Calculated properties

## bare TiN(100) surface, Ta atom (bonded to 5 Cl, and to N of the surface) of intact adsorbed TaCl5, adsorbed at an areal density of 0.86/nm²
PBEsol ΔSCF on r2SCAN+rVV10 geometries results
remark: its lab check passed, but had no case like this; its calibration, in a metal, may not carry over; less sure for a transition metal in a compound
binding energy Eb of the tantalum 4f7/2 level with respect to the Fermi energy after calibration to one experimental line: 24.03 eV

## clean strained Ge(001)-(2×1), ε∥ = +1.5%, reaction SiH3CH3(g) → SiH2CH3* + H* (dissociative adsorption) at the two atoms of one dimer (bare Ge and bare Ge), cell cross-section 2.64 nm² parallel to the surface
transition-state theory on RPBE//r2SCAN+rVV10 results
remark: r2SCAN+rVV10 missed its lab check on barriers
log rate (base 10, s⁻¹ per free site) with the gas at 1 Torr as the initial state, at 300 °C: -4.9
log rate (base 10, s⁻¹ per free site) with the gas at 1 Torr as the initial state, at 400 °C: -3.9
log rate (base 10, s⁻¹ per free site) with the gas at 1 Torr as the initial state, at 500 °C: -3.1

## gallium-doped TiO2 anatase (2 Ga in place of titanium and 1 vacant oxygen site in 16 formula units), minimum-energy configuration among those examined, no residual stress, sp. gr. P2/m
r2SCAN+rVV10 results
remark: not checked against measurements
mean Ti–X distance (X = bonded atom): 1.935 Å
effective coordination number of Ti: 5.8
mean Ga–X distance (X = bonded atom): 1.919 Å
effective coordination number of Ga: 5

## gaseous Rh(OAc)2, name: bis(acetato)rhodium
ωB97M-V//ωB97X-D3(BJ) results
energy of the relaxed anion relative to the anion at the neutral geometry: -0.12 eV

## gaseous GeCl3(NiPr2)⁻, doublet, anion of: trichloro(diisopropylamino)germane
ωB97X-D3(BJ) results
shortest Ge–Cl bond length (central atom to ligand): 2.232 Å
maximum Ge–Cl distance (central atom to ligand): 2.398 Å
R_Ge–N: 1.852 Å
smallest angle subtended at germanium by two bonded chlorine atoms: 97 °
largest chlorine–germanium–chlorine bond angle: 148 °
minimum Cl-Ge-N angle: 101 °

## amorphous multicomponent oxide with In, Ga and Zn cations in a mole ratio of 2:1:2, O atom (bonded to 3 In and 1 Ga at 1.82 to 2.31 Å), defect-free, melt-quenched sample 3
r2SCAN with semicore states results
remark: such values missed their lab check; a learned potential made the glass
oxygen-17 quadrupolar coupling C_Q: -2.34 MHz

## F⁻-induced Ge–H bond scission in the SiGe model cluster GeH(SiH3)(OH)–H in water, 3 added explicit waters, c(etchant) = 1 mol/L, along the associative path
B3LYP-D4/C-PCM results
remark: this method missed its lab check; rough, as its top isn't a saddle; ωB97M-V's barriers for Ge and SiGe are far above those from measured etch rates
free energy difference at 25 °C between the two points that fix the ωB97M-V barrier (upper minus lower): 160.8 kJ/mol

## uncovered (110) face of molybdenum, surface Mo atom (bonded to 10 Mo, and to C of the adsorbate; level with the adsorbate-free surface's top heavy atom) beside intact adsorbed benzaldehyde, adsorbed at an areal density of 0.89/nm²
r2SCAN on r2SCAN+rVV10 geometries results
atoms-in-molecules (AIM) charge on Mo in the ground state: 0.09 e
Bader charge of Mo with the core hole (hole charge included): -0.35 e

## dicobalt hexacarbonyl tert-butylacetylene adsorbed on bare monoclinic ZrO2(-111), coverage 0.75 per nm², reacted: 2 of its O on 1 Zr, 1 of its Co on 1 O, rearranged, and in the adsorbate 1 Co-C bond opened and 1 C-C and 1 Co-C bonds formed
HSE06-D3//r2SCAN+rVV10 results
remark: not checked against measurements; other products may be lower
reactive adsorption energy from the gas (negative if exothermic): -2.31 eV

## gas-phase dissociative electron attachment e⁻ + YCl3(NCMe) → YCl2(NCMe)⁻ (rearranged) + Cl, NCMe: acetonitrile
r2SCAN-D4//ωB97X-D3(BJ) results
remark: not checked against measurements
thermochemical threshold Eth(0 K): 1.87 eV

## rhodium aluminide (space group Pm-3m), N trapped at a vacancy of Al, N with 4 Al and 1 Rh neighbors, one Rh leaving its site to form the antisite Rh_Al, incl. vacancy formation, μ_N from N2(g), μ_Al from pure Al
RPBE on rescaled r2SCAN geometries results
remark: not checked against measurements
solution energy without ZPE correction: 4.73 eV
ZPE-corrected solution energy (ZPE from r2SCAN): 4.76 eV

## fluorinated bixbyite In2O3(111), with 3.4 F per nm², reaction In* + 3 F* + 2 HCOOH(g) → In vacancy + InF(HCOO)2(g) + 2 HF(g) at a top In atom (originally bonded to 3 O and 3 F), 1.78 nm² cell
r2SCAN+rVV10 results
remark: this method missed its lab check on which materials etch
energy change of the overall reaction per etched atom: 5.52 eV